DFT results

HfSiO4 (I4_1/amd), +2% biaxial strain in the (110) plane, other dimensions held
functional: r2SCAN
theoretical E_g^dir: 6.106 eV

Ca3SnF2 (Cmcm)
functional: PBE0+SOC
theoretical VBM–CBM gap: 2.0 eV

ZnLaPtAu (R3m)
functional: PBEsol
remark: without LO-TO splitting
maximum zone-center phonon frequency (no LO-TO splitting): 191 cm-1

In3Al2P4Sb (R3m)
functional: WC
V/N: 26 Å^3/atom

Yb2ScInO (P4/mmm)
functional: r2SCAN
enthalpy of formation: -1.8 eV per atom

W3V2C5 (P-6m2)
functional: SevenNet-0 (machine-learned potential)
B_0: 313 GPa

Fe3NiCo2 (Cmmm)
functional: PBEsol
longitudinal acoustic velocity (polycrystalline average): 5.952 km s⁻¹
transverse elastic wave velocity in the polycrystal: 2.815 km s⁻¹
θ_D^el: 424.4 K

Ca4AgAu3P4 (Imm2)
functional: HSE06
V/N: 21 Å^3/atom

ZrZnSn2 (P4/mmm), at 1.5 GPa
functional: r2SCAN
remark: without LO-TO splitting
maximum zone-center phonon frequency (no LO-TO splitting): 188 cm-1

ZnNbPt2 (P4/mmm)
functional: r2SCAN-L
V/N: 15 Å^3/atom

SnO (Pca21), at 2 GPa
functional: rVV10
frequency of the lowest Γ-point optical mode (negative values denote imaginary frequencies): 81.20 cm-1

BaCaAu2P2 (P-3m1)
functional: r2SCAN
enthalpy of formation: -1.0 eV per atom